Simulation summary

Formula & Space group & Case & Functional & Remark & Solute–vacancy binding energy (positive = attractive) [eV] \\
\hline
TaN & P-6m2 & Fe migration by the vacancy mechanism, on N's site, paired with a vacancy of N & PBEsol on r2SCAN geometries & not checked against measurements; may not be converged with the cell's size & 2.48 \\
NbB2 & P6/mmm & V migration by the vacancy mechanism, on Nb's site, paired with a vacancy of Nb & PBEsol on r2SCAN geometries & not checked against measurements & -0.02 \\
ZrC & Fm-3m & In migration by the vacancy mechanism, on C's site, paired with a vacancy of C & PBEsol on r2SCAN geometries & not checked against measurements & 0.11 \\
HfB2 & P6/mmm & titanium diffusion by exchange with a vacancy, on the Hf sublattice, in a pair with one Hf vacancy & r²SCAN & not checked against measurements; may not be converged with the cell's size & 0.00 \\
IrAl & Pm-3m & Sc migration by the vacancy mechanism, on Al's site, paired with a vacancy of Al & PBEsol on r2SCAN geometries & not checked against measurements & 0.00 \\
Ni3Si & Pm-3m & scandium diffusion by exchange with a vacancy, starting from Sc_Ni + V_Ni, lowest-energy pair with Sc moved to the Si site & optB86b-vdW on r2SCAN geometries & not checked against measurements; the host rearranges differently round the pair and the lone vacancy & 0.52 \\
NbN & P-6m2 & gallium diffusion by exchange with a vacancy, on the N sublattice, in a pair with one N vacancy & RPBE on r2SCAN geometries & not checked against measurements & 0.49 \\
OsAl & Pm-3m & platinum diffusion by exchange with a vacancy, on the Os sublattice, in a pair with one Os vacancy & PBEsol on r2SCAN geometries & not checked against measurements & 0.18 \\
Ru2Al3 & I4/mmm & sodium diffusion by exchange with a vacancy, on the Ru sublattice, in a pair with one Ru vacancy & optB86b-vdW on r2SCAN geometries & not checked against measurements & 0.75 \\
Ti2CN & I41/amd & scandium diffusion by exchange with a vacancy, ordered alloy, substitutional on the Ti site, paired with a Ti vacancy & PBEsol on r2SCAN geometries & not checked against measurements & 0.00 \\
Nb4N3 & I4/mmm & manganese diffusion by exchange with a vacancy, on the Nb sublattice, in a pair with one Nb vacancy & optB86b-vdW on r2SCAN geometries & not checked against measurements & 0.06 \\
Ti2AlC & P63/mmc & zirconium diffusion by exchange with a vacancy, on the Al sublattice, in a pair with one Al vacancy & r²SCAN & not checked against measurements & 0.01 \\
VN & P-6m2 & rhodium diffusion by exchange with a vacancy, on the N sublattice, in a pair with one N vacancy & r²SCAN & not checked against measurements; may not be converged with the cell's size; the host rearranges differently round the pair and the lone vacancy & 1.41 \\
RhAl & Pm-3m & zirconium diffusion by exchange with a vacancy, on the Rh sublattice, in a pair with one Rh vacancy & optB86b-vdW on r2SCAN geometries & not checked against measurements; may not be converged with the cell's size & 0.28 \\
MoP & P-6m2 & cadmium diffusion by exchange with a vacancy, on the P sublattice, in a pair with one P vacancy & RPBE on r2SCAN geometries & not checked against measurements & 0.07 \\
NbAl3 & I4/mmm & ruthenium diffusion by exchange with a vacancy, starting from Ru_Al + V_Al, lowest-energy pair with Ru moved to the Nb site & PBEsol on r2SCAN geometries & not checked against measurements; the host rearranges differently round the pair and the lone vacancy & -0.10 \\
Ti2AlN & P63/mmc & iridium diffusion by exchange with a vacancy, on the Al sublattice, in a pair with one Al vacancy & optB86b-vdW on r2SCAN geometries & not checked against measurements & 0.03 \\
WC & P-6m2 & cadmium diffusion by exchange with a vacancy, on the W sublattice, in a pair with one W vacancy & PBEsol on r2SCAN geometries & not checked against measurements & 1.01 \\
ZrSi2 & Cmcm & gold diffusion by exchange with a vacancy, on Si's site, paired with a Si vacancy, axes c < a < b & RPBE on r2SCAN geometries & not checked against measurements & -0.19 \\
ScAl & Pm-3m & potassium diffusion by exchange with a vacancy, on the Sc sublattice, in a pair with one Sc vacancy & PBEsol on r2SCAN geometries & not checked against measurements; may not be converged with the cell's size & 0.17 \\
TiC & Fm-3m & indium diffusion by exchange with a vacancy, on the C sublattice, in a pair with one C vacancy & PBEsol on r2SCAN geometries & not checked against measurements & 0.12 \\
PtAl2 & Fm-3m & scandium diffusion by exchange with a vacancy, on the Al sublattice, in a pair with one Al vacancy & RPBE on r2SCAN geometries & not checked against measurements & 0.18 \\
RuSi & Pm-3m & Co migration by the vacancy mechanism, on Si's site, paired with a vacancy of Si & r²SCAN & not checked against measurements; a structure wasn't relaxed in its final electronic state; may not be converged with the cell's size & -0.24 \\
Mo3Al & Pm-3n & titanium diffusion by exchange with a vacancy, on the Mo sublattice, in a pair with one Mo vacancy & RPBE on r2SCAN geometries & not checked against measurements & 0.13 \\
TiSi2 & Cmcm & rhodium diffusion by exchange with a vacancy, on the Ti site, paired with a V_Ti, axes a < c < b & PBEsol on r2SCAN geometries & not checked against measurements & 0.16 \\
HfC & Fm-3m & germanium diffusion by exchange with a vacancy, on the Hf sublattice, in a pair with one Hf vacancy & RPBE on r2SCAN geometries & not checked against measurements & 2.20 \\
TiAl3 & I4/mmm & antimony diffusion by exchange with a vacancy, on the Al sublattice, in a pair with one Al vacancy & RPBE on r2SCAN geometries & not checked against measurements & 0.38 \\
Ti3SiC2 & P63/mmc & antimony diffusion by exchange with a vacancy, on the Si sublattice, in a pair with one Si vacancy & RPBE on r2SCAN geometries & not checked against measurements & 0.09 \\
AuAl2 & Fm-3m & copper diffusion by exchange with a vacancy, on the Al sublattice, in a pair with one Al vacancy & r²SCAN & not checked against measurements & 0.07 \\
IrSi & Pnma & nickel diffusion by exchange with a vacancy, substitutional on the Ir site, paired with an Ir vacancy, b < a < c setting & PBEsol on r2SCAN geometries & not checked against measurements & 0.03 \\
TiTaN2 & I41/amd & palladium diffusion by exchange with a vacancy, ordered alloy, substitutional on the N site, paired with a N vacancy & r²SCAN & not checked against measurements & 0.17 \\
TiB2 & P6/mmm & In migration by the vacancy mechanism, on Ti's site, paired with a vacancy of Ti & r²SCAN & not checked against measurements; may not be converged with the cell's size & 0.22 \\